Calculated properties

Compound	Symmetry	Case	Method	Computed lowest direct band-gap energy E_dir [eV]
cubic rubidium aluminate (RbAlO₂)	#227	at the lattice parameters of CsAlO₂	HSE06@PBE	4.971